DFT results

Compound  Symmetry  System  Method  Result
rhombohedral Al₂(CN₂)₃  #167  -  DFT-HSE06  computed energy band gap 4.18 eV
orthorhombic ordered Sn₀.₇₅Ge₀.₂₅O₂  #71  -  r2SCAN for the defects, against the other code's G0W0 band edges  Fermi-level limit for hole doping measured upward from the one-shot GW valence band top 1.26 eV; E_CBM(G0W0) − EF at the n-type doping limit -2.11 eV
monoclinic Tb(SO₃)F  #11  (001) face  DFT-r2SCAN  surface formation energy 0.71 J m⁻²
orthorhombic Sc₂AlB₂  #65  -  DFT-r2SCAN  G 119 GPa; elastic modulus (E) 273 GPa
CsCl-type RuSi  Pm-3m  (211) surface  DFT-PBEsol  work function Φ 4.88 eV
Sc8SnSi7O28  Cm  -  r2SCAN0  computed energy band gap 7.55 eV
tetragonal Mn₄Co₅Ga  #123  -  DFT-r2SCAN  G 112 GPa; elastic modulus (E) 280 GPa
orthorhombic CeMg₂Rh  #63  (131) face  DFT-r2SCAN  surface formation energy 1.00 J m⁻²